Calculated properties

formula & space group & theory & density of states within about 0.4 eV of the Fermi level [states/eV per atom] \\
\hline
Hf3Se5SnTe3 & P3m1 & rev-vdW-DF2 & 0.221 \\